First-principles data

| Crystal | Space group | Theory | Result |
|---|---|---|---|
| V5Fe2 | C2/m | r2SCAN meta-GGA | states at the Fermi level per eV per atom of its element (V 3d) 0.71; states at the Fermi level per eV per atom of its element (Fe 3d) 0.34 |
| In2CoLa6 | C2/m | r2SCAN meta-GGA | states at the Fermi level per eV per atom of its element (La 5d) 0.91; states at the Fermi level per eV per atom of its element (La 4f) 0.10; states at the Fermi level per eV per atom of its element (Co 3d) 0.25; states at the Fermi level per eV per atom of its element (In 5s) 0.008; states at the Fermi level per eV per atom of its element (In 5p) 0.64 |
| Zn3RhCa4 | Pmm2 | r2SCAN meta-GGA | states at the Fermi level per eV per atom of its element (Ca 3d) 0.51; states at the Fermi level per eV per atom of its element (Rh 4d) 0.28; states at the Fermi level per eV per atom of its element (Zn 3d) 0.007 |
| V2ZrB4 | Immm | r2SCAN meta-GGA | states at the Fermi level per eV per atom of its element (Zr 4d) 0.14; states at the Fermi level per eV per atom of its element (V 3d) 0.50; states at the Fermi level per eV per atom of its element (B 2p) 0.044 |
| FeRh15Ir4 | P4/mmm | r2SCAN meta-GGA | states at the Fermi level per eV per atom of its element (Fe 3d) 0.52; states at the Fermi level per eV per atom of its element (Rh 4d) 0.99; states at the Fermi level per eV per atom of its element (Ir 5d) 1.12 |
| MnNb2Ta2 | I4/mmm | r2SCAN meta-GGA | states at the Fermi level per eV per atom of its element (Ta 5d) 0.47; states at the Fermi level per eV per atom of its element (Nb 4d) 0.82; states at the Fermi level per eV per atom of its element (Mn 3d) 0.55 |
| In7Mg12Ba2 | P-3 | r2SCAN meta-GGA | states at the Fermi level per eV per atom of its element (Ba 5d) 0.55; states at the Fermi level per eV per atom of its element (In 5s) 0.039; states at the Fermi level per eV per atom of its element (In 5p) 0.94 |
| HfYCa2P4 | P2/m | r2SCAN meta-GGA | states at the Fermi level per eV per atom of its element (Ca 3d) 0.15; states at the Fermi level per eV per atom of its element (Y 4d) 0.14; states at the Fermi level per eV per atom of its element (Hf 5d) 0.12; states at the Fermi level per eV per atom of its element (P 3p) 0.51 |
| In3Cu2La2 | C2/m | r2SCAN meta-GGA | states at the Fermi level per eV per atom of its element (La 5d) 0.90; states at the Fermi level per eV per atom of its element (La 4f) 0.081; states at the Fermi level per eV per atom of its element (Cu 3d) 0.087; states at the Fermi level per eV per atom of its element (In 5s) 0.036; states at the Fermi level per eV per atom of its element (In 5p) 0.36 |
| TaTiF | Cm | r²SCAN+rVV10 | states at the Fermi level per eV per atom of its element (Ti 3d) 1.15; states at the Fermi level per eV per atom of its element (Ta 5d) 0.86; states at the Fermi level per eV per atom of its element (F 2p) 0.031 |
| GdIn | P4/mmm | r2SCAN meta-GGA | states at the Fermi level per eV per atom of its element (Gd 5d) 0.79; states at the Fermi level per eV per atom of its element (Gd 4f) 0.044; states at the Fermi level per eV per atom of its element (In 5s) 0.045; states at the Fermi level per eV per atom of its element (In 5p) 0.29 |
| Zr2Hf2C3 | C2/m | r2SCAN meta-GGA | states at the Fermi level per eV per atom of its element (Hf 5d) 0.38; states at the Fermi level per eV per atom of its element (Zr 4d) 0.55; states at the Fermi level per eV per atom of its element (C 2p) 0.095 |
| Mn2NiO6 | P-31m | r²SCAN+U | states at the Fermi level per eV per atom of its element (Ni 3d) 0.12; states at the Fermi level per eV per atom of its element (Mn 3d) 0.13; states at the Fermi level per eV per atom of its element (O 2p) 0.32 |
| RhNi2Ba | R3m | r2SCAN meta-GGA | states at the Fermi level per eV per atom of its element (Ba 5d) 0.14; states at the Fermi level per eV per atom of its element (Ni 3d) 1.08; states at the Fermi level per eV per atom of its element (Rh 4d) 0.90 |
| RhNiMg2 | Fm-3m | r2SCAN meta-GGA | states at the Fermi level per eV per atom of its element (Ni 3d) 0.65; states at the Fermi level per eV per atom of its element (Rh 4d) 0.51 |
| Al6ScLa | P-6m2 | r2SCAN meta-GGA | states at the Fermi level per eV per atom of its element (La 5d) 0.49; states at the Fermi level per eV per atom of its element (La 4f) 0.097; states at the Fermi level per eV per atom of its element (Sc 3d) 0.75; states at the Fermi level per eV per atom of its element (Al 3p) 0.23 |
| V3KSb5 | P6/mmm | r²SCAN+rVV10 | states at the Fermi level per eV per atom of its element (V 3d) 0.57; states at the Fermi level per eV per atom of its element (Sb 5s) 0.015; states at the Fermi level per eV per atom of its element (Sb 5p) 0.20 |
| Pd9Y2Sb | P4/mmm | r2SCAN meta-GGA | states at the Fermi level per eV per atom of its element (Y 4d) 0.18; states at the Fermi level per eV per atom of its element (Pd 4d) 0.079; states at the Fermi level per eV per atom of its element (Sb 5s) 0.011; states at the Fermi level per eV per atom of its element (Sb 5p) 0.25 |
| PdCa | Cmcm | r2SCAN meta-GGA | states at the Fermi level per eV per atom of its element (Ca 3d) 0.22; states at the Fermi level per eV per atom of its element (Pd 4d) 0.10 |
| Cr2AsO6 | P4_2/mnm | r²SCAN+U | states at the Fermi level per eV per atom of its element (Cr 3d) 0.49; states at the Fermi level per eV per atom of its element (As 4s) 0.001; states at the Fermi level per eV per atom of its element (As 4p) 0.010; states at the Fermi level per eV per atom of its element (O 2p) 0.15 |
| BiZnMg3 | P2_1/m | r2SCAN meta-GGA | states at the Fermi level per eV per atom of its element (Zn 3d) 0.005; states at the Fermi level per eV per atom of its element (Bi 6s) 0.013; states at the Fermi level per eV per atom of its element (Bi 6p) 0.22 |
| Ir2Ni6V | C2/m | r2SCAN meta-GGA | states at the Fermi level per eV per atom of its element (V 3d) 0.68; states at the Fermi level per eV per atom of its element (Ni 3d) 0.84; states at the Fermi level per eV per atom of its element (Ir 5d) 0.68 |
| Al2NiSi2 | Immm | r2SCAN meta-GGA | states at the Fermi level per eV per atom of its element (Ni 3d) 0.16; states at the Fermi level per eV per atom of its element (Al 3p) 0.17; states at the Fermi level per eV per atom of its element (Si 3p) 0.23 |
| Zn2Fe | Cmcm | r2SCAN meta-GGA | states at the Fermi level per eV per atom of its element (Fe 3d) 0.45; states at the Fermi level per eV per atom of its element (Zn 3d) 0.007 |